First-principles data

r²SCAN+D3(BJ) gives a 2D slab of ZnSnS2 in Cm (2-layer slab) (remark: doubtful) a VBM depth below vacuum of 6.1 eV.